[r²SCAN+rVV10] Cs₄La₃CeTe₈ (space group R-3m): width of the fully spin-polarized energy window below the VBM = 0.78 eV, conduction band edge splitting ΔE_c between spin channels = 0.08 eV